With LDA, we obtain for neutral V$_{Y}$ in Mg$_{2}$YSnN (space group P4/mmm) (30-site supercell) a density of states within about 0.4 eV of the Fermi energy of 0.303 states/eV per atom.
With r2SCAN, we obtain for Ti$_{4}$CoNi$_{3}$Si$_{4}$ (space group Pm) a density of states within about 0.4 eV of the Fermi energy of 0.608 states/eV per atom and a TiCoSi–TiNiSi mixing energy (Pnma endmembers as reference) of 4.930 meV per atom.